Simulation summary

wurtzite AlN (space group P63mc), Re on Al's site, charge +3, spin 1/2, about Cs symmetry, nucleus: N with 1 Re at 1.88 Å and 3 Al at 1.99 to 2.01 Å, 1.88 Å from the atom with the most spin; r2SCAN on HSE06 geometries (remark: in a test radical the isotropic part was over 25% off the all-electron value); ¹⁴N isotropic hyperfine coupling constant 2.61 MHz; axial part b of the ¹⁴N hyperfine interaction (A∥ = a_iso + 2b) 4.63 MHz
h-BN (space group P63/mmc), Al on B's site next to N on B's site, at the measured lattice, charge -1, spin 1/2, about C1 symmetry, nucleus: N with 3 N at 1.42 to 1.48 Å, part of the defect, 4.41 Å from the atom with the most spin; r2SCAN on HSE06 geometries (remark: this charge is never the stable one; a lower, rearranged state exists; in a test radical the isotropic part was over 25% off the all-electron value); ¹⁴N isotropic hyperfine coupling constant 1.61 MHz; axial part b of the ¹⁴N hyperfine interaction (A∥ = a_iso + 2b) 0.07 MHz
sinoite (disilicon dinitride oxide), point defect Co_Si, charge 0, spin 5/2, about C1 symmetry, nucleus: N with 2 Si at 1.70 to 1.71 Å and 1 Co at 1.83 Å, 1.83 Å from the atom with the most spin; r2SCAN on HSE06 geometries (remark: in a test radical the isotropic part was over 25% off the all-electron value); ¹⁴N isotropic hyperfine coupling constant 10.5 MHz; axial part b of the ¹⁴N hyperfine interaction (A∥ = a_iso + 2b) -1.90 MHz
beta-silicon nitride, point defect Pd_Si, charge -3, spin 1/2, about C1 symmetry, nucleus: N with 2 Si at 1.65 Å and 1 Pd at 2.13 Å, 2.13 Å from the atom with the most spin; r2SCAN on HSE06 geometries (remark: in a test radical the isotropic part was over 25% off the all-electron value); ¹⁴N isotropic hyperfine coupling constant 53.4 MHz; axial part b of the ¹⁴N hyperfine interaction (A∥ = a_iso + 2b) 7.95 MHz
wurtzite gallium(III) nitride, In_Ga-Li_Ga complex, charge 0, spin 1, about C1 symmetry, nucleus: N with 3 Ga at 1.94 to 1.95 Å and 1 Li at 2.24 Å, 3.55 Å from the atom with the most spin; DD-PBE0 on HSE06 geometries; ¹⁴N isotropic hyperfine coupling constant 11.9 MHz; axial part b of the ¹⁴N hyperfine interaction (A∥ = a_iso + 2b) 16.3 MHz; quadrupolar coupling constant C_Q for nitrogen-14 3.70 MHz; spin-up minus spin-down electron count in the atom's Voronoi cell 0.697 electrons
wurtzite ZnO (space group P63mc), In on Zn's site next to N on O's site, charge +1, spin 1/2, about C1 symmetry, nucleus: N with 3 Zn at 1.98 to 2.12 Å and 1 In at 2.07 Å, part of the defect and with the most spin; r2SCAN on HSE06 geometries (remark: in a test radical the isotropic part was over 25% off the all-electron value); ¹⁴N isotropic hyperfine coupling constant 37.9 MHz; axial part b of the ¹⁴N hyperfine interaction (A∥ = a_iso + 2b) 27.8 MHz
monoclinic zirconium dioxide, N_O-N_O complex, charge +1, spin 1/2, on the O site with 3 Zr at a mean 2.09 Å and the O site with 3 Zr at a mean 2.09 Å, about C1 symmetry, nucleus: N with 1 N at 1.35 Å and 2 Zr at 2.11 to 2.21 Å, part of the defect and with the most spin; HSE06; ¹⁴N isotropic hyperfine coupling constant 23.3 MHz; axial part b of the ¹⁴N hyperfine interaction (A∥ = a_iso + 2b) 29.1 MHz; quadrupolar coupling constant C_Q for nitrogen-14 -4.13 MHz; asymmetry parameter η 0.16; spin-up minus spin-down electron count in the atom's Voronoi cell 0.583 electrons; site-projected net spin of s character (PAW sphere) 0.015 electrons
bixbyite yttria, Ca_Y-N_O complex, charge -1, spin 1/2, on the Y site with 6 O at a mean 2.28 Å, about C1 symmetry, nucleus: N with 3 Y at 2.27 to 2.34 Å and 1 Ca at 2.51 Å, part of the defect and with the most spin; HSE06; ¹⁴N isotropic hyperfine coupling constant 12.1 MHz; axial part b of the ¹⁴N hyperfine interaction (A∥ = a_iso + 2b) 36.2 MHz; quadrupolar coupling constant C_Q for nitrogen-14 6.55 MHz; asymmetry parameter η 0.17; spin-up minus spin-down electron count in the atom's Voronoi cell 0.879 electrons; site-projected net spin of s character (PAW sphere) 0.015 electrons
baddeleyite-type hafnia, Si_Hf-N_i complex, charge +2, spin 1/2, about C1 symmetry, nucleus: N with 2 O at 1.30 to 1.32 Å and 1 Si at 1.78 Å, part of the defect and with the most spin; DD-PBE0 on HSE06 geometries; ¹⁴N isotropic hyperfine coupling constant 37.8 MHz; axial part b of the ¹⁴N hyperfine interaction (A∥ = a_iso + 2b) 36.8 MHz; quadrupolar coupling constant C_Q for nitrogen-14 4.83 MHz; spin-up minus spin-down electron count in the atom's Voronoi cell 0.579 electrons
argutite (germania), N_O-N_O complex, charge -1, spin 1/2, about C1 symmetry, nucleus: N with 3 Ge at 1.82 to 1.83 Å, part of the defect, 2.7 Å from the atom with the most spin; HSE06; ¹⁴N isotropic hyperfine coupling constant 8.79 MHz; axial part b of the ¹⁴N hyperfine interaction (A∥ = a_iso + 2b) 4.76 MHz; quadrupolar coupling constant C_Q for nitrogen-14 -3.83 MHz; asymmetry parameter η 0.06; spin-up minus spin-down electron count in the atom's Voronoi cell 0.085 electrons; site-projected net spin of s character (PAW sphere) 0.004 electrons
θ-aluminum oxide (space group C2/m), N_O-V_Al complex, charge 0, spin 1, on the Al site with 4 O at a mean 1.77 Å and the O site with 3 Al at a mean 1.83 Å, about Cs symmetry, nucleus: N with 1 O at 1.27 Å and 1 Al at 2.30 Å, part of the defect and with the most spin; DD-PBE0 on HSE06 geometries; ¹⁴N isotropic hyperfine coupling constant 35.6 MHz; axial part b of the ¹⁴N hyperfine interaction (A∥ = a_iso + 2b) -21.3 MHz; quadrupolar coupling constant C_Q for nitrogen-14 2.11 MHz; spin-up minus spin-down electron count in the atom's Voronoi cell 1.434 electrons